We ran ωB97X-D3(BJ) on the gas-phase ligand exchange TaBr5 + SiH(CH3)3 → TaHBr4 + SiBr(CH3)3 and found that its R_Ta–Br (reacting bond in reactant 1) is 2.46 Å, its Mayer bond order of the reacting Ta-Br bond in the first reactant is 1.15, its q_Hirshfeld(Ta) in the first reactant is 0.48 e, its Si–H bond length (reacting bond, second reactant) is 1.49 Å, its Si–H Mayer bond order in the second reactant (reacting bond) is 0.94 and its Hirshfeld charge of the silicon atom in the second reactant is 0.36 e.